{"formula": "TaC", "sg": "Fm-3m", "case": "Hf on Ta's site", "xc": "r²SCAN", "remark": "not checked against measurements", "solution energy (against bulk Hf and bulk Ta) [eV]": -1.01}
{"formula": "amorphous Ga-Zn-O with Ga:Zn = 2:1", "case": "Ga atom (bonded to 5 O; 3.05 Å from the defect) at interstitial H (charge -1; as H on metal; nearest metals Zn at 1.6 Å, Ga at 1.9 Å, Ga at 2.9 Å, Ga at 2.9 Å and Ga at 3.0 Å)", "xc": "r²SCAN", "remark": "such values missed their lab check; a learned potential made the glass; usually not the lowest form at this charge", "quadrupole coupling C_Q of ⁷¹Ga [MHz]": -5.3, "field-gradient asymmetry η": 0.44}
{"formula": "2-atom Au nanocluster on a bare rutile TiO2(110) support", "case": "lowest-energy flat-lying configuration", "xc": "r²SCAN+rVV10", "remark": "depends on the slab's thickness", "shortest Au-Au distance within the cluster [Å]": 2.50, "shortest distance to a surface O atom [Å]": 2.24, "net Bader charge on the cluster [e]": 0.11, "net Hirshfeld spin moment on the cluster [μB]": 0.0, "adhesion energy against the free cluster frozen in this shape (positive if bound) [eV]": 2.19}
{"formula": "heavily Ce-doped ZnO (P6₃mc) at a doping level of 8.8×10²⁰ cm⁻³ (2.08% of Zn replaced)", "case": "periodic charge-neutral dopants, lattice of the undoped crystal from r2SCAN, site point group m, no spin-orbit coupling", "xc": "LAK on r²SCAN geometries", "remark": "not checked against measurements; another form is close in energy, and other methods may prefer it; the relaxation didn't fully converge", "Fermi level above the conduction band edge (undoped host with as many electrons in jellium) [eV]": 1.026}
{"formula": "amorphous In-Ga-O with In:Ga = 1:2", "case": "In atom (bonded to 5 O; 3.64 Å from the defect) at an O vacancy holding two H (charge +2; as one H on metal and a hydroxyl; the missing O was bonded to 3 Ga; nearest metals Ga at 1.8 Å, Ga at 2.3 Å, Ga at 2.7 Å, Ga at 3.0 Å and Ga at 3.0 Å)", "xc": "r²SCAN", "remark": "not checked against measurements; a learned potential made the glass; without the cell's charged background, about 0.2 eV higher per unit of positive charge; with the core hole its sign may differ", "initial-state In 1s binding-energy shift (relative to its element's mean in the defect-free film) [eV]": 0.35, "initial-state In 1s binding-energy shift (relative to the same atom without the defect) [eV]": 0.10}
{"formula": "H2Se adsorbed on the clean C54 TiSi2(001) surface", "case": "intact molecule, surface coverage 0.64 nm^-2", "xc": "rev-vdW-DF2", "remark": "the thin slab distorts; the surface is metastable, as it has a lower form; at best metastable, as a reacted form is lower in r2SCAN+rVV10", "shortest bond from adsorbate Se to surface Ti [Å]": 2.71}
{"formula": "a-In–Ga–Zn–O with cation ratio In:Ga:Zn = 2:1:1", "case": "In atom (bonded to 5 O; 3.48 Å from the defect) at an O vacancy (charge +2; the missing O was bonded to 2 In, 1 Ga and 1 Zn; nearest metals In at 2.1 Å, Ga at 2.4 Å, In at 2.7 Å, Zn at 2.7 Å and In at 3.5 Å)", "xc": "r²SCAN", "remark": "such values missed their lab check, which had only other elements; a learned potential made the glass", "quadrupole coupling C_Q of ¹¹⁵In [MHz]": -315, "field-gradient asymmetry η": 0.49}
{"formula": "sinoite (Si2N2O)", "case": "Bi_Si defect, total spin moment of 0 μB in the -1 charge state and 1 μB in the -2 charge state", "xc": "r²SCAN", "remark": "it has rearranged away from the named sites; one charge is never the lowest (negative U); such barriers missed their lab check, and real ones can be far lower", "classical capture barrier from the configuration-coordinate curves (electron capture at charge -1) [eV]": 0.20, "Marcus capture barrier (electron capture at charge -1) [eV]": 0.18}